N4 Ta1 Ti4 (space group I4/m), (001) surface by DFT (r2SCAN) → vacuum work function 2.93 eV
As2 La1 Os2 (space group P4/nmm), (100) surface by r2SCAN+rVV10 → vacuum work function 4.01 eV
Ag2HgSiTe2Se2 (space group C2), (100) surface by DD-RSH-CAM, as a correction to r2SCAN+rVV10 → IP (DD-RSH-CAM) 5.24 eV, DD-RSH-CAM electron affinity 3.97 eV
B2 RuGa, (211) surface by DFT (r2SCAN) → vacuum work function 4.62 eV